Simulation summary

According to WC, ordered Ga0.5Al0.5Sb (P-4m2) (at 1 GPa) has a calculated Eg of 0.34 eV.
At the DFT-PBEsol level, InScY2N4 (R3m) (at 16 GPa) shows a mean atomic volume of 12.1 A^3/atom.
According to EAM (force field), FeCo6Pt7 (P4/mmm) has a bulk modulus of 232 GPa.
According to DFT-PBE, V2HfSb3 (Cmcm) has a ΔEf of -0.15 eV atom⁻¹.
At the DFT-r2SCAN level, KSrCO3F (P-6m2) (+1.5% uniaxial strain along [0001]) (remark: doubtful) shows a directional harmonic mean hole mass ⟨1/mh*⟩⁻¹ of 1.970 m₀.
According to EAM (force field), MoW2Zr (P2/m) (+3% shear strain between [001] and [010]) has a strain energy per atom of 5.258 meV atom⁻¹ and a tangential stress of 3.307 GPa.
According to GLLB-SC, GaBNP (P-6m2) (at 1 GPa) has a calculated Eg of 1.50 eV.
At the SevenNet-0 (machine-learned potential) level, ε-FeSi (P213) (-2% uniaxial strain along [001]) shows a lowest zone-center optical phonon frequency (negative if imaginary) of 113.5 cm⁻¹.